Q: What does binary-encounter-Bethe (BEB) theory on Hartree-Fock orbitals with an ωB97M-V threshold give for gaseous Te(NHMe)2 (name: bis(methylamido)tellurium) (remark: not checked against measurements)?
A: The electron-impact ionization rate coefficient (Maxwellian electrons, kT = 2 eV) is 8.6e-16 m³/s, the electron-impact ionization rate coefficient (Maxwellian electrons, kT = 3 eV) is 5.1e-15 m³/s, the electron-impact ionization rate coefficient (Maxwellian electrons, kT = 5 eV) is 2.7e-14 m³/s and the electron-impact ionization rate coefficient (Maxwellian electrons, kT = 10 eV) is 1.2e-13 m³/s.

Task: estimate the harmonic transition-state theory on RPBE//rev-vdW-DF2 result for the CH₃C(O)O + O → CH₂C(O)O + OH reaction with all species adsorbed on Ir(211).
Answer: log10 of the forward rate constant in s⁻¹ (200 °C, per site at unit coverages) -13.6, log10 of the forward rate constant in s⁻¹ (300 °C, per site at unit coverages) -9.2, log10 of the forward rate constant in s⁻¹ (400 °C, per site at unit coverages) -6.2 and log10 of the backward rate constant in s⁻¹ (300 °C, per site at unit coverages) 2.0

Q: What does ωB97M-V//r²SCAN+rVV10 give for N2O adsorbed on a free monolayer of MoS2, with one top S in 16 missing (coverage 0.72 per nm², intact) (remark: not checked against measurements; at best metastable, as a reacted form is lower in r2SCAN+rVV10)?
A: The adsorption energy (negative if bound) is -2.32 eV.

Q: What does HSE06+rVV10 on r²SCAN+rVV10 geometries give for one Ni atom on free-standing monolayer 1H-MoS2 with one S vacancy in the upper face, at 6% biaxial tension (remark: not checked against measurements; assumes that the spin changes freely)?
A: The barrier to pass through the sheet from where it lands (from above) is 0.13 eV.

Q: What does ωB97M-V//PBE0-D3(BJ) give for the gas-phase reaction Sn(iBu)Cl3 → SnHCl3 + Me2C=CH2 (remark: not checked against measurements)?
A: The reaction enthalpy at 298 K is 116.9 kJ/mol, the Gibbs energy of reaction at 298 K and 1 bar is 69 kJ/mol, the Gibbs energy of reaction at 500 K and 1 bar is 33 kJ/mol and the Gibbs energy of reaction at 700 K and 1 bar is -3 kJ/mol.

Q: What does transition-state theory on RPBE give for a single Ir adatom on Co(10-10) (remark: the same calculation in r2SCAN+rVV10 missed its lab check on barriers)?
A: The rate per path of hopping in the easiest direction (25 °C) is 8.5e+10 s⁻¹.

Q: What does ωB97M-V//r²SCAN+rVV10 give for the reaction O-H* + Ru(chd)(CO)3 → O-Ru(CO)3(chd·H)* (Ru(chd)(CO)3 = tricarbonyl(1,3-cyclohexadiene)ruthenium) on a-HfO₂ (6.7 OH/nm²) (lateral cell area: 1.19 nm²) (remark: not checked against measurements; includes a surface proton's move; one patch of a glass that a learned potential made)?
A: The reaction energy (from the separated reactants to the adsorbed products) is 0.62 eV.

Q: What does r²SCAN-D4//ωB97X-D3(BJ) give for the gas-phase dissociative ionization e⁻ + SnH2(iPr) → SnH2⁺ (as loosely held pieces) + iPr + 2 e⁻ (remark: not checked against measurements)?
A: The thermochemical threshold energy at 0 K is 9.15 eV.

Q: What does r²SCAN+rVV10 give for the reaction Cl* + H* → HCl(g) (recombinative desorption) at two neighbouring top atoms (C-Cl and C-H) on otherwise H-covered (000-1) surface of 4H-SiC (0.98 nm² slab cell) (remark: its electronic state is in doubt; the saddle may be that of another motion)?
A: The zero-point correction to the activation barrier is -0.15 eV.

Q: What does DFT-r2SCAN give for a •Si≡C_3 centre near the polar-face 4H-SiC/SiO₂ interface (0.8 Å into the 4H-SiC from interface 1, the Si face, (0001), of 4H-SiC against SiO2, total charge -1, reaction: Si-H + H in a bond of the channel → bare Si + H2) (remark: one path at one site in one model; the bonds that change differ from those named; an end point may not be fully relaxed; more than one step, with one saddle converged; the reactants have a lower arrangement; the same calculation in HSE06 missed its lab check)?
A: The forward barrier is 0.23 eV.

Task: estimate the rev-vdW-DF2 on r²SCAN+rVV10 geometries result for one CO2 molecule in porous methylated silica glass (SiCOH) containing two CH3 groups per three Si (modeled by Si₂₇C₁₈O₄₅H₅₄) (in the limiting constriction of one cell, whose centre lies 2.39 Å from the nearest atom of the undistorted network, shortest contact 2.54 Å for O···H) (remark: not checked against measurements; the glass is a bond-switching model; the gas only turns or shifts at the saddle; a lower path may be missing; the top is approximate, as no saddle converged).
Answer: barrier to permeation (highest point of the easiest path through the glass, relative to the free gas) -0.14 eV and barrier to diffusion (highest point of the easiest path through the glass, relative to the lowest site) 0.20 eV

Q: What does r²SCAN+rVV10 give for single Li atom on freestanding 1T-PtSe₂ monolayer with one Se vacancy in the top Se layer (remark: not checked against measurements)?
A: The barrier to pass through the sheet from where it lands (from above) is 1.18 eV and the barrier to pass through the sheet from where it lands (from below) is 1.04 eV.

Q: What does r²SCAN ΔSCF on r²SCAN+rVV10 geometries give for a surface Al atom (bonded to 6 Ru and 2 Al, and to N and Ta of the adsorbate; 0.2 Å above the adsorbate-free surface's top heavy atom) beside reacted Ta(NMe2)5 (split into C8H24N4Ta (on Al and Ru), C2H5N (on Al and Ru) and H (on Ru)) on clean RuAl(110) surface (at a coverage of 1.00/nm²) (remark: its lab check passed, but had no case like this; its calibration, in a metal, may not carry over; other products may be lower)?
A: The core-level Al 2p3/2 binding energy (from the Fermi level, calibrated to one measured line) is 72.55 eV.

Q: What does DFT-r2SCAN give for the Σ13 (320)[001] symmetric tilt grain boundary in bcc W (remark: this method missed its lab check)?
A: The grain boundary energy is 2.547 J/m² and the excess volume per area is 0.25 Å.

Q: What does r²SCAN+rVV10 give for a 6-atom Ta cluster on the bare α-Al₂O₃(0001) surface (lowest-lying isomer found, unreacted with the support) (remark: this method missed its lab check; the flat form isn't level)?
A: The binding energy per atom against isolated adatoms (positive if bound) is 2.23 eV, the energy to detach one atom as an isolated adatom is 3.04 eV, the energy per atom relative to the bulk metal is 2.27 eV, the binding energy per atom against free atoms (positive if bound) is 6.03 eV, the energy to split into adsorbed clusters of 4 and 2 atoms is 3.96 eV and the energy to split into adsorbed clusters of 3 and 3 atoms is 3.91 eV.

Q: What does rev-vdW-DF2//r²SCAN+rVV10 give for Ti(OiPr)4 adsorbed on a free sheet of graphene (intact molecule, surface coverage 0.68 nm^-2) (remark: not checked against measurements)?
A: The adsorption energy (negative if bound) is -0.87 eV.

Q: What does scalar-relativistic ωB97M-V give for a free pair of neutral scandium and zinc atoms (state: lowest found, energy reference: free atoms) (remark: not checked against measurements)?
A: The interaction energy (0.2 Å apart) is 11548.2 eV, the interaction energy (0.25 Å apart) is 7029.0 eV, the interaction energy (0.3 Å apart) is 4527.9 eV, the interaction energy (0.35 Å apart) is 3080.1 eV, the interaction energy (0.4 Å apart) is 2194.8 eV and the interaction energy (0.45 Å apart) is 1598.2 eV.

Q: What does DFT-r2SCAN give for a Zn atom (bonded to 4 O; 2.47 Å from the defect) at interstitial H (charge +1; as a hydroxyl; nearest metals Zn at 2.5 Å, Zn at 2.5 Å, Zn at 2.5 Å, Ga at 3.2 Å and Ga at 3.2 Å) in amorphous In-Ga-Zn oxide (In:Ga:Zn = 1:2:1) (remark: not checked against measurements; a learned potential made the glass; without the cell's charged background, about 0.2 eV higher per unit of positive charge; with the core hole its sign may differ)?
A: The initial-state Zn 1s binding-energy shift (relative to its element's mean in the defect-free film) is -0.23 eV and the initial-state Zn 1s binding-energy shift (relative to the same atom without the defect) is -0.01 eV.

Q: What does B2GP-PLYP-D3(BJ)//ωB97X-D3(BJ) give for the gas-phase ion-pair formation e⁻ + BCl2(acac) → BCl2⁺ + acac⁻ + e⁻ (acac: acetylacetonato) (remark: not checked against measurements)?
A: The thermochemical threshold energy at 0 K is 10.28 eV.

Q: What does PBE0-D3(BJ) give for the gas-phase reaction InMe → In + Me?
A: The In-C distance to the leaving ligand in the reactant is 2.235 Å, the total Wiberg-Mayer bond order to the leaving ligand is 0.88, the relaxed force constant of the bond that breaks is 143 N/m, the Bader charge on the leaving ligand in the reactant is -0.51 e and the electronic dissociation energy to unrelaxed fragments is 271 kJ/mol.

Task: estimate the DD-r²SCAN result for Os on Al's site in wurtzite AlN in P63mc (in its lowest form at each charge) (remark: not checked against measurements).
Answer: transition level above valence band (0/-1) 4.35 eV, pressure coefficient of the transition level's height above the valence band (0/-1) 11 meV/GPa and pressure coefficient of the transition level's depth below the conduction band (0/-1) 33 meV/GPa

Task: estimate the optB88-vdW//rev-vdW-DF2 result for the reaction Ru(EtCp)(dmpd)* → Ru(CH3C(CH2)CC(CH2)CH3)(EtCp)* + H* on Ru(10-11) (dmpd: 2,4-dimethylpentadienyl) (remark: this method puts whole depositions too far uphill).
Answer: reaction energy (each species adsorbed separately) -2.87 eV

Q: What does r²SCAN+rVV10 give for RuCpEt(CO)2 adsorbed on Si(100)-(2×1), with one Cl on each dimer atom (coverage 0.85 per nm², intact)?
A: The net Bader charge on the adsorbate is 0.00 e and the vacuum level shift on adsorption is 0.07 eV.

Q: What does ωB97M-V/SMD//B3LYP-D4 give for OH⁻-mediated Si–N bond breaking in the Si(NH₂)₂(OH)-NHSiH₃ cluster model of silicon nitride in water (1 further explicit water, etchant at 1 mol/L, associative path) (remark: this method missed its lab check; with so few waters the separated reactants lie too high, so the etchant seems too reactive)?
A: The electronic energy of the reactant complex relative to the separated reactants is -64.1 kJ/mol, the electronic energy of the first transition state relative to the separated reactants (Si-O forms) is -11.1 kJ/mol, the electronic energy of the intermediate relative to the separated reactants (adduct) is -56.3 kJ/mol, the electronic energy of the second transition state relative to the separated reactants (Si-N breaks and 2 H transfers) is -14.0 kJ/mol and the electronic energy of the product complex relative to the separated reactants is -85.5 kJ/mol.

Q: What does r²SCAN-D4//ωB97X-D3(BJ) give for dissociative electron capture by Ge(SH)₄ in the gas phase giving Ge(SH)₃ + SH⁻ (remark: not checked against measurements)?
A: The thermochemical threshold energy at 0 K is 0.71 eV.

Q: What does LAK on r²SCAN geometries give for an In atom (bonded to 5 O at 2.12 to 2.36 Å) in amorphous 4:2:3 indium-gallium-zinc oxide (pristine, quenched model 5) (remark: such values missed their lab check, which had only other elements; a learned potential made the glass)?
A: The quadrupole coupling C_Q of ¹¹⁵In is 265 MHz.

Q: What does r²SCAN+rVV10 give for the reaction Mg-O + H2O → Mg-OH + H-O of one molecule with one Mg-O bond in amorphous MgSiO3 (at one 2.35 Å bond picked as typical, with the attacked Mg bonded to 6 O, and the leaving O to 1 Si and 3 Mg at angles of 79°, 113° and 126° to the bond) (remark: this method missed its lab check on reaction energies; a learned potential made the glass; other bonds change too; the search is unsure in glasses with a metal; the molecule falls apart with no barrier)?
A: The reaction energy (from the free gas and the empty glass, negative if favourable) is 0.24 eV.

Task: estimate the DD-r²SCAN result for As on Ge's site next to P on Ge's site in diamond-cubic Ge in Fd-3m (in its lowest form at each charge) (remark: the pair may not be bound).
Answer: lowest principal value of the elastic dipole (positive if it expands the crystal) (charge +1, Fermi level at the valence band top) -2.2 eV, middle principal value of the elastic dipole (positive if it expands the crystal) (charge +1, Fermi level at the valence band top) -2.2 eV and highest principal value of the elastic dipole (positive if it expands the crystal) (charge +1, Fermi level at the valence band top) 7.4 eV

Q: What does DFT-r2SCAN give for InAs (F-43m) with Si on 3.7% of the In sites (6.6×10²⁰ cm⁻³) (periodic array of neutral dopants, at the undoped r2SCAN+rVV10 lattice, no spin-orbit coupling) (remark: the same calculation in HSE06 missed its lab check; the sampled k-points may miss some valleys)?
A: The rise of the absorption edge (undoped host with as many electrons in jellium) is 1.438 eV, the optical effective mass (undoped host with as many electrons in jellium) is 0.238 m_e and the unscreened plasma energy (undoped host with as many electrons in jellium) is 1.95 eV.

Task: estimate the DFT-r2SCAN result for a freestanding (110) thin film (t = 1.84 nm) of CuAl₂ (copper dialuminide) in I4/mcm, #140 (17 atomic planes, both surfaces truncated at the Al plane 1.35 Å above the next Al plane, ordered array of 4.9 H adatoms per nm² on the upper surface, current in the [1-1-1] direction at 300 K) (remark: not checked against measurements).
Answer: ballistic conductance per width (Fermi level shifted by -0.2 eV) 15.8 G₀/nm, ballistic conductance per width (Fermi level shifted by -0.1 eV) 15.2 G₀/nm, ballistic conductance per width (Fermi level shifted by +0.1 eV) 15.2 G₀/nm and ballistic conductance per width (Fermi level shifted by +0.2 eV) 14.9 G₀/nm

Task: estimate the PBEsol on r²SCAN geometries result for a zinc dopant on a titanium site in TiSi₂ (titanium disilicide) in Fddd, #70 (remark: not checked against measurements).
Answer: solution energy (against bulk Zn and bulk Ti) 3.58 eV

Q: What does DFT-r2SCAN give for a nitrogen dopant on an oxygen site next to a silicon dopant on a hafnium site in HfZrO₄ (HZO) in Pc, #7 (ordered alloy, lowest-energy configuration for each charge state) (remark: the supercell may bias an open shell's anisotropy; not checked against measurements)?
A: The slope of the formation energy with tensile biaxial strain in the (001) plane (charge +2, Fermi level at the valence band top) is -80 meV/% and the slope of the formation energy with tensile strain under uniaxial stress along [100] (charge +2, Fermi level at the valence band top) is -106 meV/%.